Computed values

HSE06 on r²SCAN+rVV10 geometries run on polar orthorhombic (Pca21) HfO2 with Mg on 6.25% of the cation sites and compensating vacancies on 3.12% of the O sites, clamped to the polar phase's (111) plane at +2% biaxial strain, in its own lowest orientation, one quasi-random Hf30Mg2O62 cell (remark: not checked against measurements) finished: shift of the highest occupied level from its position in the polar Pca2_1 film, using anion alignment = 0.03 eV, conduction band minimum relative to that of the polar Pca21 film (aligned at the anions) = 0.14 eV
optB86b-vdW run on AbC/CbA-stacked HfSSe over HfSe₂ (Se, Hf and S planes from the bottom up), sites lettered from the bottom, anions in capitals, strained to a common lattice (remark: not checked against measurements) finished: electrostatic potential offset between vacuum plateaus (top minus bottom) = 42.6 mV
r²SCAN+rVV10 run on HCl-exposed β-Si₃N₄(10-10) with 4.5 NH₂/nm² and 4.5 NH/nm², after 6.0 HCl/nm² had adsorbed, reaction HCl(g) → HCl(surface, split or whole), 1.32 nm² cell (remark: not checked against measurements) finished: mean energy change of the reaction on going from zero to this coverage = -1.14 eV, coverage-averaged reaction energy, 4.5 nm⁻² → this coverage = -0.87 eV
r²SCAN on HSE06 geometries run on 4H-silicon carbide (P6₃mc, hexagonal), complex of vanadium on the silicon site and magnesium on the silicon site, 4H polytype, charge 0, spin 1/2, on the hexagonal site of Si and the quasi-cubic site of Si, about C1 symmetry, nucleus: V with 4 C at 1.82 to 1.94 Å, part of the defect, 4.98 Å from the atom with the most spin (remark: transition-metal guests' couplings missed their lab check) finished: A_iso(⁵¹V) = 2.16 MHz, vanadium-51 axial hyperfine parameter b (with A∥ = a + 2b) = -0.66 MHz
DFT-HSE06 run on wurtzite aluminum nitride, complex of hafnium on the aluminum site and boron on the aluminum site, charge 0, spin 1/2, about C1 symmetry, nucleus: Al with 4 N at 1.89 to 1.90 Å, 5.33 Å from the atom with the most spin (remark: the isotropic part lacks core polarization) finished: smallest-magnitude principal component of A(²⁷Al) = 36.4 MHz, intermediate-magnitude principal component of A(²⁷Al) = 36.5 MHz, principal ²⁷Al hyperfine coupling of largest magnitude = 41.5 MHz
r²SCAN ΔSCF on r²SCAN+rVV10 geometries run on amorphous SiO₂ surface at a coverage of 4.1 Si-CH₃ groups per nm², C atom (in a molecule with no bond to the surface; bonded to 3 C and Hf; one of 2 alike) of intact adsorbed Hf(MeCp)2Me(OMe), coverage 0.69 per nm² (remark: not checked against measurements; one small patch, and a learned potential made the glass) finished: initial-state part of the C 1s shift (relative to C bonded to 3 C and Hf in gaseous Hf(MeCp)2Me(OMe)) = -0.29 eV, final-state (screening) part of the C 1s shift (relative to C bonded to 3 C and Hf in gaseous Hf(MeCp)2Me(OMe)) = -0.60 eV
r²SCAN+rVV10//rev-vdW-DF2 run on reaction CoCp(CO)2(g) + 5 HCOOH(g) → Co(s) + 12 CO(g) + 15/2 H2(g) (remark: this method missed its lab check, putting depositions too far uphill) finished: E_elec(products) − E_elec(reactants) = 14.36 eV, ΔG_rxn (200 °C, each gas at 1 bar) = 3.27 eV, ΔG_rxn (300 °C, each gas at 1 bar) = 1.40 eV, ΔG_rxn (400 °C, each gas at 1 bar) = -0.48 eV
r²SCAN-D4/SMD//B3LYP-D4 with no outer waters run on the aqueous equilibrium [Cr(C2H4NO2)(H2O)4]²⁺ + C2H4NO2⁻ ⇌ [Cr(C2H4NO2)2(H2O)2]⁺ + 2 H2O, ligand, in any protonation state: glycinate (remark: the same calculation in ωB97M-V/SMD missed its lab check; the method's mean absolute error on like measurements is 10.1 log units) finished: log₁₀ K_bind (25 °C) = 19.7
r²SCAN with half a core hole run on amorphous multicomponent oxide with In, Ga and Zn cations in a mole ratio of 2:3:1, O atom (neighbours Ga at 1.79 Å (which has 4 O), In at 2.08 Å (5 O), In at 2.11 Å (6 O)), defect-free, quenched sample 8, 1 eV broadening, energy scale calibrated to ZnO's measured peak (remark: such values missed their lab check; a learned potential made the glass) finished: leading-edge position of the O K-edge XAS at σ_abs = 0.25 Mb = 532.18 eV, O K-edge XAS centroid (528–548 eV) = 538.80 eV, oxygen K-edge absorption peak energy (1st of 3 peaks) = 534.7 eV, photon energy of O K-edge absorption peak 2 of 3 = 537.8 eV, energy of the 3rd of 3 peaks in the O K-edge XAS spectrum = 541.6 eV
r²SCAN ΔSCF on r²SCAN+rVV10 geometries run on clean Si(111) 2×2, adatom/rest-atom reconstructed, surface Si atom (bonded to 3 Si, and to N of the adsorbate; 1.1 Å below the adsorbate-free surface's top heavy atom) beside intact adsorbed pyridine, coverage 0.65 per nm² (remark: the real surface's full reconstruction is left out) finished: EB(Si 2p3/2) (adsorbate-free surface E_vac = 0, calibrated to one experimental line) = 104.82 eV, binding energy offset of the silicon 2p3/2 photoemission peak from the substrate's own peak = 0.74 eV, initial-state part of BE(Si 2p3/2) − BE(substrate Si 2p3/2) = 0.52 eV, relaxation contribution to the Si 2p3/2 chemical shift with respect to the substrate peak = 0.22 eV
r²SCAN+rVV10 run on tungsten diselenide (P6₃/mmc, hexagonal), 2H polytype, in shear on (0001) along [1-100], other stresses relaxed (remark: this method missed its lab check) finished: theoretical strength in shear τth (first local maximum of the Cauchy stress) = 0.58 GPa, theoretical strength as a fraction of the shear modulus (τth/μ) = 0.036
RPBE run on grain boundary diffusion of S along the Σ7 (321)[-111] symmetric tilt boundary in fcc Rh (remark: the same calculation in r2SCAN missed its lab check) finished: migration energy of the S–vacancy pair on Rh sites along [-111] = 0.88 eV, migration energy of the S–vacancy pair on Rh sites along [1-45] = 1.16 eV, migration energy of the S interstitial or interstitialcy along [-111] = 1.17 eV, migration energy of the S interstitial or interstitialcy along [1-45] = 1.62 eV
LAK on r²SCAN geometries run on amorphous In-Zn-O with In:Zn = 1:2, O atom (bonded to 2 In and 2 Zn; 2.77 Å from the defect) at interstitial H (charge +1; as a hydroxyl; nearest metals Zn at 2.4 Å, Zn at 2.5 Å, In at 2.7 Å, In at 2.7 Å and Zn at 3.0 Å) (remark: such values missed their lab check; a learned potential made the glass) finished: oxygen-17 quadrupolar coupling C_Q = -3.46 MHz
PBEsol ΔSCF on r²SCAN+rVV10 geometries run on hydroxylated monoclinic HfO2(-111), with 2.3 terminal OH, 2.3 bridging OH and 2.3 H2O per nm², O atom (in C5HF6O2; bonded to C; accepting 2 H bonds from O) of reacted hexafluoroacetylacetone (enol) (split into C5HF6O2 (on Hf) and H (on O)), coverage 0.76 per nm² (remark: not checked against measurements; other products may be lower) finished: shift in O 1s binding energy from O bonded to C in gaseous Hhfac = -2.09 eV
RPBE on r²SCAN geometries run on RuTi intermetallic (Pm-3m, cubic), hafnium on the ruthenium site, rich limits set by the pure elements or spontaneous vacancies, ignoring other compounds (remark: not checked against measurements; may not be converged with the cell's size) finished: heat of solution of bulk hafnium at the Ru-rich limit = 2.72 eV, heat of solution of bulk hafnium at the Ti-rich limit = 1.24 eV
r²SCAN on HSE06 geometries run on beta-gallia, complex of lithium on the gallium site and calcium on the gallium site, charge 0, spin 1/2, on the Ga site with 4 O at a mean 1.84 Å and the Ga site with 6 O at a mean 2.00 Å, about C1 symmetry, nucleus: Ga with 6 O at 1.92 to 2.18 Å, 2.18 Å from the atom with the most spin finished: ⁶⁹Ga nuclear quadrupole coupling eQV_zz/h = 17.7 MHz, atomic spin population (Voronoi partitioning) = -0.001 electrons
r²SCAN on HSE06 geometries run on rutile titania (P4₂/mnm, tetragonal), palladium on the titanium site, charge +2, spin 1, about Cs symmetry, nucleus: O with 1 Pd at 1.95 Å and 2 Ti at 1.95 to 1.97 Å, 2.97 Å from the atom with the most spin, mean of 2 alike (remark: a lower, rearranged state exists) finished: ¹⁷O CQ = -6.54 MHz, atomic spin population (Voronoi partitioning) = 0.033 electrons
r²SCAN + one-dimensional multiphonon theory with HSE06 coupling run on HfZrO4 (Pc), Ti on Hf's site, net spin 0 μB at charge 0 and 1 μB at charge -1 (remark: from an extrapolated curve; such values missed their lab check badly, and real capture can be far faster) finished: σn (direct multiphonon, 300 K, q = 0) = 2.3e-15 cm²
rev-vdW-DF2 with HSE06 band edges run on α-arsenic(III) telluride (C2/m, monoclinic), platinum on the arsenic site, on the 4i site with 6 Te neighbours at a mean 2.87 Å, with the pure elements as reservoirs (remark: not checked against measurements) finished: defect formation enthalpy with the Fermi energy at midgap = -0.66 eV, stable charge state q at midgap EF = 1 e
DFT-PBEsol run on uncovered (110) face of molybdenum, band of the rock of CH3 bonded to In and Mo (the higher in wavenumber of 2 such; one mode per cell) at the reacting site after the step InMe3 → InMe2* + Me*, 1.1 nm² cell (remark: not checked against measurements; the product may have lower forms) finished: per-cell infrared absorption intensity for light polarized normal to the surface = 0.0 km/mol
DFT-HSE06 run on sapphire (aluminium oxide), complex of hafnium on the aluminum site and hafnium on the aluminum site, charge 0, spin 1, about Ci symmetry, nucleus: O with 3 Al at 1.83 to 1.98 Å and 1 Hf at 2.08 Å, 2.08 Å from the atom with the most spin, mean of 2 alike (remark: the ground state is unsure) finished: oxygen-17 hyperfine interaction tensor eigenvalue closest to zero = -1.51 MHz, ¹⁷O A-tensor eigenvalue of intermediate magnitude = -3.33 MHz, ¹⁷O A-tensor eigenvalue of largest magnitude = -5.60 MHz, A_iso^core(¹⁷O) = 1.01 MHz
ωB97X-D3(BJ) run on the gas-phase abstraction Ti(N(CH3)2)2Cl2 + CH3 → Ti(N(CH3)2)2Cl + CH3Cl finished: activation entropy ΔS‡ at 298 K and 1 bar for the doublet pathway from isolated reactants = -139.1 J/(mol K), ZPE contribution to ΔH‡ relative to the separated reactants on the doublet surface = 10.7 kJ mol⁻¹
DFT-r2SCAN run on zircon-type ZrSiO₄, interstitial gold atom finished: Q_Bader(Au), q = +4 = 1.29 e, Q_Bader(Au), q = +3 = 1.09 e, Q_Bader(Au), q = +2 = 0.72 e, Q_Bader(Au), q = +1 = 0.33 e
r²SCAN+rVV10 run on wurtzite Al₀.₆₇Sc₀.₃₃N(0001) film sandwiched between Ti-terminated TiN(111) electrodes under short-circuit conditions, 8 cation planes thick, ordered alloy with zigzag chains of the rarer cation, rock-salt TiN strained to fit the film, abrupt single-domain model, with Ta in place of the metal of the electrode's first plane at its top interface, polarized away from the top interface, planes counted from the interface that the polarization points away from (remark: not checked against measurements; the electrode is strained by up to 5.6%; an electrode reconstructed) finished: layer-projected DOS at the Fermi energy, cation layer 1 = 0.056 per eV per cation, layer-projected DOS at the Fermi energy, cation layer 2 = 0.0084 per eV per cation, layer-projected DOS at the Fermi energy, cation layer 3 = 0.00097 per eV per cation, layer-projected DOS at the Fermi energy, cation layer 4 = 0.00015 per eV per cation, layer-projected DOS at the Fermi energy, cation layer 5 = 0.00029 per eV per cation, layer-projected DOS at the Fermi energy, cation layer 6 = 0.0014 per eV per cation
DFT-r2SCAN run on amorphous multicomponent oxide with In, Ga and Zn cations in a mole ratio of 2:1:3, O atom (bonded to 1 In, 1 Ga and 1 Zn; 1.89 Å from the defect) at interstitial H (charge +1; as a hydroxyl; nearest metals Zn at 2.4 Å, Zn at 2.5 Å, Zn at 2.6 Å, Ga at 2.9 Å and Zn at 3.2 Å) (remark: such values missed their lab check; a learned potential made the glass; includes a lasting rearrangement of the glass) finished: oxygen-17 quadrupolar coupling C_Q = -3.18 MHz, electric-field-gradient (EFG) asymmetry η = 0.82
r²SCAN on HSE06 geometries run on wurtzite gallium(III) nitride, complex of an interstitial hydrogen atom and arsenic on the nitrogen site, charge 0, spin 1/2, about Cs symmetry, nucleus: N with 4 Ga at 1.93 to 1.97 Å, 1.97 Å from the atom with the most spin (remark: this charge is never the stable one; in a test radical the isotropic part was over 25% off the all-electron value) finished: ¹⁴N isotropic hyperfine coupling constant = 34.7 MHz, dipolar hyperfine coupling T of ¹⁴N (A∥ = A_iso + 2T) = 2.89 MHz
HSE06 on r²SCAN+rVV10 geometries run on ZrO₂ (polar orthorhombic Pca2₁) doped with Nd on 6.25% of the cation sublattice and charge-balanced by vacancies on 1.56% of O sites, (001) film at -2% biaxial strain, one quasi-random Zr30Nd2O63 cell, uniform polarization reversal with the polar and spacer layers swapping roles (remark: not checked against measurements) finished: polarization switching barrier = 35.3 meV per formula unit
r²SCAN+rVV10 run on bare monoclinic ZrO2(-111), N atom (bonded to 2 H and N, and to Zr of the surface) of intact adsorbed N2H4, coverage 0.75 per nm² finished: interatomic distance between bonded N and H atoms = 1.02 angstrom, d_N-N = 1.45 angstrom, distance from adsorbate N to the bonded surface Zr atom = 2.53 angstrom, height z (z = 0 at the top heavy atom of the adsorbate-free surface) = 0.9 angstrom
r²SCAN ΔSCF on r²SCAN+rVV10 geometries run on bare TiN(100), Cl atom (bonded to Si, and to Ti of the surface; Cl-Si 2.35 Å, Cl-surface Ti 2.52 Å; one of 2 alike) of intact adsorbed SiMeCl3, coverage 0.86 per nm² (remark: its lab check passed, but had no case like this; at best metastable, as a reacted form is lower) finished: EB(Cl 2p3/2) (EF = 0, calibrated to one experimental line) = 199.58 eV
HSE06+D3(BJ) run on an O vacancy near the interface of amorphous Al2O3 on monolayer MoS2, 2.6 Å into the amorphous Al2O3 from interface 2, at a site bonded to 3 Al, Fermi level at the VBM of monolayer MoS2, against O2 molecules (remark: one site in one model; not checked against measurements) finished: formation energy (q = +1) = 4.12 eV, formation energy (q = 0) = 6.17 eV
r²SCAN with HSE06 band edges + a polaron self-interaction correction run on boron nitride (F-43m, cubic), silver on the boron site (remark: such peaks were too low in GaN) finished: luminescence peak if a centre of charge -1 captures an electron radiatively = 1.34 eV
PBEsol ΔSCF on r²SCAN+rVV10 geometries run on bare Ir(111), O atom (bonded to C; O-C 1.14 Å; one of 2 alike) of intact adsorbed dicobalt hexacarbonyl tert-butylacetylene, coverage 0.63 per nm² (remark: not checked against measurements; partly dissociated, with a bond stretched by over 18%; at best metastable, as a reacted form is lower; a charge-transfer final state, so the main line may lie higher) finished: ΔEB(O 1s) + Φ(adsorbate-free surface), relative to gaseous Co2(CO)6(HC≡CtBu), O bonded to C = -1.57 eV